Computed values

MACE-MPA-0 (machine-learned potential) gives ordered Ba0.5Ca0.5ZnGe (space group P-6m2) an enthalpy of formation of -0.5 eV/atom.

DFT (PBE) gives PSeTe2Y2 (space group P-3m1) a calculated energy band gap of 0.0 eV.

DFT (PBE) predicts that Ta2VC3 (space group Immm) has a density of electronic states g(E) within roughly 0.2 eV on either side of the Fermi level of 0.444 states/eV per atom.

DFT (r2SCAN) gives ordered Sn0.25Si0.25Ge0.5 (space group P3m1) (under biaxial strain of +3% in the (0001) plane) a DOS at EF of 0.042 states/eV per atom, a strain energy of 20.98 meV per atom and a mean in-plane stress σ∥ (positive = tensile) of 4.237 GPa.